Computed values

CmPd₃ (111) (space group Pm3̄m) (9.4 Å film) was studied in GGA-PBEsol (remark: not the ground state), where its magnetization M equals 1.8 μ_B/atom.
Sn₂GaIn₆ (100) (space group C2/m) (18.6 Å film) was studied in LDA, where its calculated bandgap energy equals 0.0 eV.
Within HSE, Hf2Zr2Nb3N7 (space group C2/m) (remark: doubtful: it includes the strain energy of another functional's geometry) is found to have an E_f of -1.5 eV per atom.
NpPd2Si2 (space group I4/mmm) was studied in GGA-PBEsol (remark: not the ground state), where its magnetization M equals 0.7 μ_B/atom.
Within BEEF-vdW, Mg₅CaP₄ (space group P3̄m1) is found to have an orientationally averaged effective hole mass (harmonic average) of 0.348 mₑ.
Within rVV10, VMo₂Se₂Te₄ (space group P3m1) is found to have a largest single-site spin moment (m_max) of 1.096 μB.
Within LDA, V_Y (q = 0) in GaY₃N (space group Pm3̄m) (40-atom cell, from the pure elements) (remark: doubtful: it includes the strain energy of another functional's geometry) is found to have an energy of formation of 2.5 eV.
ScMg₄Ca₃ (110) (space group P4/mmm) (5.3 Å film) was studied in r2SCAN+D3(BJ), where its γ_surf equals 0.8 J m-2.
Ge substituting for In in a sheet of InS (1 in 18) was studied in HSE12s, where its electron affinity (EA) equals 4.6 eV.
Within SCAN+rVV10, Ti2O3 (space group Pbcn) is found to have a DOS within ~0.4 eV of EF of 0.515 states/eV per atom.
Pb_Ca (q = 0) in a sheet of PbCa₂Br₆ (27-atom cell) was studied in r²SCAN, where its E_vac − E_VBM equals 7.3 eV.
Within TASK, Cs_Ba (site 1 of 2) in TlBa₂KI₆ (space group R3) (1 in 8) is found to have a net spin magnetisation per cell of 1 μB and a largest single-site spin moment (m_max) of 0.232 μB.
Al₅PdCo₄ (110) (space group P4/mmm) (6.0 Å film) was studied in r²SCAN, where its DOS within ~0.2 eV of EF equals 0.455 states/eV per atom, its spin polarization near EF equals -7.82 % and its largest single-site spin moment (m_max) equals 1.109 μB.
Within GGA-PBEsol, I_Se in Pd₅Se₂ (space group P1̄) (1 in 8) is found to have a DOS within ~0.4 eV of EF of 0.659 states/eV per atom.
AlPt₆Y₂ (001) (space group C2/m) (12.0 Å film) was studied in optB88-vdW, where its vacuum work function equals 5.1 eV.
Within SOGGA, V_O (q = 0) (site 1 of 2) in LuSi₂TaO₈ (space group I4̄m2) (36-atom cell, from the pure elements) (remark: doubtful: it includes the strain energy of another functional's geometry) is found to have an energy of formation of 5.7 eV.